transition-state theory on rev-vdW-DF2//r2SCAN+rVV10 predicts that the reaction Ru(EtCp)2 → C14H17Ru* + H* (by C-H scission, on the surface's metal atoms; Ru(EtCp)2 = bis(ethylcyclopentadienyl)ruthenium) at a full inhibitor layer of methanethiol (bound by MeSH → CH3S* + ½ H2; 6.2 per nm²), less one molecule per cell, on pristine TiN(100) (at a gas pressure of 10 Pa, in a 1.78 nm² simulation cell) (remark: not checked against measurements; a higher saddle may lie on the way; with estimated vibrations) has an Arrhenius activation energy Ea with the adsorbed state as initial state, T = 250 °C of 2.54 eV, a log10(k/s⁻¹) from the adsorbed state at 250 °C of -11.0, a log10 of the reverse rate constant in s⁻¹ at 250 °C of 8.8 and a log10 of the reactive sticking probability at 250 °C of -24.6.

transition-state theory on rev-vdW-DF2//r2SCAN+rVV10 predicts that the reaction Hf(NEtMe)4 → C12H31HfN4* + H* (by C-H scission; Hf(NEtMe)4 = tetrakis(ethylmethylamido)hafnium) at a full inhibitor layer of aniline (bound by aniline → C6H6N* + ½ H2; 2.0 per nm²) on bare W(110) (1.48 nm² cell, gas at 10 Pa) (remark: not checked against measurements; an unconfirmed saddle; with estimated vibrations) has an Arrhenius activation energy Ea with the adsorbed state as initial state, T = 250 °C of 0.32 eV, a log10(k/s⁻¹) from the adsorbed state at 250 °C of 6.3, a log10 of the reverse rate constant in s⁻¹ at 250 °C of 6.3 and a log10 of the reactive sticking probability at 250 °C of -5.7.

transition-state theory on ωB97M-V//r2SCAN+rVV10 predicts that the reaction C2H3O2* + H2 → AcOH + H* at a full inhibitor layer of acetic acid (bound by AcOH + OH* → C2H3O2* + H2O; 6.7 per nm²) on amorphous HfO2 with 6.7 OH per 100 Å² of surface (at a gas pressure of 10 Pa, in a 1.19 nm² simulation cell) (remark: r2SCAN+rVV10 missed its lab check on layers' densities and losses; an approximate top, which may be no true saddle; an unconfirmed saddle; one patch of a glass that a learned potential made; with estimated vibrations) has an Arrhenius activation energy Ea with the adsorbed state as initial state, T = 250 °C of 2.24 eV, a log10(k/s⁻¹) from the adsorbed state at 250 °C of -10.0, a log10 of the reverse rate constant in s⁻¹ at 250 °C of 11.2 and a log10 of the reactive sticking probability at 250 °C of -22.9.

transition-state theory on optB88-vdW//r2SCAN+rVV10 predicts that the reaction Ru(tmm)(CO)3 → Ru(tmm)(CO)2* + CO* (Ru(tmm)(CO)3 = tricarbonyl(trimethylenemethane)ruthenium) at a full inhibitor layer of trichloro(propyl)silane (bound by Si(nPr)Cl3 → SiC3H7Cl2* + Cl*; 2.0 per nm²), less one molecule per cell, on clean Cu(111) (at a gas pressure of 10 Pa, in a 1.48 nm² simulation cell) (remark: not checked against measurements; a higher saddle may lie on the way; the inhibitors move aside, over an unknown barrier; with estimated vibrations) has an Arrhenius activation energy Ea with the adsorbed state as initial state, T = 250 °C of 0.49 eV, a log10(k/s⁻¹) from the adsorbed state at 250 °C of 8.4, a log10 of the reverse rate constant in s⁻¹ at 250 °C of 5.0 and a log10 of the forward turnover frequency in s⁻¹ at 250 °C, neglecting the reverse reaction of 1.5.

transition-state theory on optB88-vdW//r2SCAN+rVV10 gives the reaction O-H* + Ru(EtCp)2 → O-Ru(EtCp)* + EtCpH (Ru(EtCp)2 = bis(ethylcyclopentadienyl)ruthenium) at a full inhibitor layer of bis(dimethylamino)dimethylsilane (bound by SiMe2(NMe2)2 + H* → SiC4H12N* + C2H7N; 2.1 per nm²) on amorphous SiO2 with 4.1 OH per 100 Å² of surface (at a gas pressure of 10 Pa, in a 1.45 nm² simulation cell) (remark: not checked against measurements; one patch of a glass that a learned potential made; the slab has a lower form; with estimated vibrations) an Arrhenius activation energy Ea with the adsorbed state as initial state, T = 250 °C of 3.02 eV, a log10(k/s⁻¹) from the adsorbed state at 250 °C of -18.1, a log10 of the reverse rate constant in s⁻¹ at 250 °C of 6.6, an Ea,des of the gaseous product at 250 °C (Arrhenius) of 0.59 eV, a log10 of the desorption rate constant of the gaseous product in s⁻¹ at 250 °C of 12.0 and a log10 of the reactive sticking probability at 250 °C of -26.8.

transition-state theory on rev-vdW-DF2//r2SCAN+rVV10 predicts that the reaction [CH3S]* + MoO2Cl2 → Cl* + [CH3S]MoO2Cl at a full inhibitor layer of methanethiol (bound by MeSH + OH* → CH3S* + H2O; 4.5 per nm²), less one molecule per cell, on amorphous Al2O3 with 7.2 OH per 100 Å² of surface (at a gas pressure of 10 Pa, in a 1.11 nm² simulation cell) (remark: not checked against measurements; one patch of a glass that a learned potential made; the slab has a lower form; with estimated vibrations) has an Arrhenius activation energy Ea with the adsorbed state as initial state, T = 400 °C of 1.05 eV, a log10(k/s⁻¹) from the adsorbed state at 400 °C of 5.9, a log10 of the reverse rate constant in s⁻¹ at 400 °C of 7.1 and a log10 of the reactive sticking probability at 400 °C of -4.2.

transition-state theory on rev-vdW-DF2//r2SCAN+rVV10 predicts that the reaction Ru(EtCp)2 → C14H17Ru* + H* (by C-H scission; Ru(EtCp)2 = bis(ethylcyclopentadienyl)ruthenium) at a full inhibitor layer of C6H6 (bound by C6H6 → C6H6*; 2.5 per nm²), less one molecule per cell, on clean Ru(0001) (at a gas pressure of 10 Pa, in a 1.57 nm² simulation cell) (remark: not checked against measurements; the inhibitors move aside, over an unknown barrier; with estimated vibrations) has an Arrhenius activation energy Ea with the adsorbed state as initial state, T = 250 °C of 0.67 eV, a log10(k/s⁻¹) from the adsorbed state at 250 °C of 6.3, a log10 of the reverse rate constant in s⁻¹ at 250 °C of 0.5 and a log10 of the reactive sticking probability at 250 °C of -5.6.

transition-state theory on HSE06-D3(BJ)//r2SCAN+rVV10 gives the reaction [C4H10O3P]H* + HfCl4 → [C4H10O3P]HfCl3* + HCl at a full inhibitor layer of butylphosphonic acid (bound by BuPO3H2 + OH* → PC4H10O3* + H2O; 3.4 per nm²), less one molecule per cell, on amorphous TiO2 with 4.1 OH per nm² (1.46 nm² cell, gas at 10 Pa) (remark: not checked against measurements; an unconfirmed saddle; one patch of a glass that a learned potential made; the reference layer relaxed to a lower form; with estimated vibrations) an Arrhenius activation energy Ea with the adsorbed state as initial state, T = 250 °C of 0.67 eV, a log10(k/s⁻¹) from the adsorbed state at 250 °C of 6.6, a log10 of the reverse rate constant in s⁻¹ at 250 °C of 11.7 and a log10 of the reactive sticking probability at 250 °C of 0.0.

transition-state theory on r2SCAN+rVV10 gives the reaction O-H* + HfCl4 → O-HfCl3* + HCl at a full inhibitor layer of bis(dimethylamino)dimethylsilane (bound by SiMe2(NMe2)2 + H* → SiC4H12N* + C2H7N; 2.3 per nm²) on hydroxylated m-ZrO2(-111) with 4.5 × 10¹⁴ bridging OH/cm² (at a gas pressure of 10 Pa, in a 1.33 nm² simulation cell) (remark: not checked against measurements; a higher saddle may lie on the way; from a constrained structure, not a true saddle; the reference layer relaxed to a lower form; the true top may be higher; with estimated vibrations) an Arrhenius activation energy Ea with the adsorbed state as initial state, T = 250 °C of 2.57 eV, a log10 of the pre-exponential factor for the reaction from the adsorbed state in s⁻¹ at 250 °C of 12.3, a log10(k/s⁻¹) from the adsorbed state at 250 °C of -12.4 and a log10 of the reactive sticking probability at 250 °C of -26.5.

transition-state theory on ωB97M-V//r2SCAN+rVV10 gives the reaction Si(OH)(OtBu)3 → C12H27O4Si* + H* (by O-H scission, opening one of the surface's Si-N bonds; Si(OH)(OtBu)3 = tris(tert-butoxy)(hydroxy)silane) on amorphous Si3N4 with 4.3 NH2 and 4.3 NH per nm² (1.16 nm² cell, gas at 10 Pa) (remark: r2SCAN+rVV10 missed its lab check on sticking probabilities; a lower path may exist; crowded by its periodic images; its edge-sharing tetrahedra may be unusually reactive; one patch of a glass that a learned potential made; the slab has a lower form) an Arrhenius activation energy Ea with the adsorbed state as initial state, T = 250 °C of 0.90 eV, a log10(k/s⁻¹) from the adsorbed state at 250 °C of 4.0, a log10 of the reverse rate constant in s⁻¹ at 250 °C of 0.5 and a log10 of the forward turnover frequency in s⁻¹ at 250 °C, neglecting the reverse reaction of 2.2.

transition-state theory on r2SCAN+rVV10 gives the reaction [C2H5O]* + MoCl5 → Cl* + [C2H5O]MoCl4 at a full inhibitor layer of ethanol (bound by EtOH + OH* → C2H5O* + H2O; 5.6 per nm²), less one molecule per cell, on Cu2O(100) with 5.6 bridging OH per nm² (a model of copper's native oxide) (1.43 nm² cell, gas at 10 Pa) (remark: not checked against measurements; from a constrained structure, not a true saddle; with estimated vibrations) an Arrhenius activation energy Ea with the adsorbed state as initial state, T = 400 °C of 0.64 eV, a log10 of the pre-exponential factor for the reaction from the adsorbed state in s⁻¹ at 400 °C of 13.5, a log10(k/s⁻¹) from the adsorbed state at 400 °C of 8.7 and a log10 of the reactive sticking probability at 400 °C of 0.0.